DFT results

With DD-RSH-CAM with spin-orbit coupling, we obtain for stannic selenide (SnSe2) [#14] a calculated excess of the least direct gap over the band gap by DD-RSH-CAM of 0.00 eV.

With r2SCAN+rVV10, we obtain for Rh2InSi [#123] an energy of formation of -0.7 eV/atom.

With r²SCAN, we obtain for a (1 1 1)-oriented SrB2S4 surface [#14] a surface energy of 0.3 J/m2.

With r2SCAN+rVV10, we obtain for Zr13Se24 [R-3] a net moment of 0.0 μB/atom.

Calculations on Ca3Au2Bi2 [#71] with HSE06 with spin-orbit coupling yield a narrowing of HSE06's band gap by spin-orbit coupling of 0.00 eV.

Calculations on La3AlC3 [P21/c] with r²SCAN yield a shear modulus of 26 GPa and a Young's modulus of 70 GPa.

Calculations on chalcopyrite ZnSiAs2 [I-42d] with an optimally tuned hybrid (PBE-based) yield a tuned share of exact exchange at short range of 26.4 % and a spread of the Wannier function that it's tuned on of 3.42 Å².

Calculations on the (010) surface of Ho(TeO3)Cl [Pnma] with r2SCAN+rVV10 (remark: 4f levels left out) yield a semilocal electron affinity of 3.25 eV and a semilocal ionisation energy of 7.49 eV.